DFT results

Ba3Sr3Se2Te4 (C2) by DFT-PBEsol (remark: doubtful) -> electron effective mass m* 0.37 m_e
ZrTi (P-6m2), 3 + 3 superlattice by EAM (force field) -> cell volume per atom 20.6 Å^3/atom
VWRhAu (Pmmm) by DFT-PBEsol -> DOS near EF (about ±0.2 eV) 0.810 states/eV per atom, Fermi velocity averaged over the Fermi surface 3.666 10⁵ m/s, shear modulus (VRH average) 129.8 GPa, Hill Young's modulus EH 335.0 GPa, Poisson's ratio from the Hill-averaged bulk and shear moduli 0.290, polycrystalline P-wave velocity 5.356 km/s
PdCuAl2 (Fm-3m) by hybrid DFT (HSE06) (remark: doubtful: it includes the strain energy of another functional's geometry) -> formation enthalpy -0.65 eV/atom
Hf4PtZn (Cmmm) by MACE-MPA-0 (machine-learned potential) (remark: without LO-TO splitting) -> maximum zone-center phonon frequency (no LO-TO splitting) 163 1/cm
Ba2Mg3Si (R-3m) by hybrid DFT (HSE06) -> lowest zone-center optical phonon frequency (negative if imaginary) 34.94 1/cm
scheelite-type calcium tungstate, +2.25% shear strain between [001] and [110] by DD-r2SCANH -> calculated VBM–CBM gap 7.02 eV
InGaSTe (P-3m1) by r2SCAN+D3(BJ) -> cell volume per atom 28.1 Å^3/atom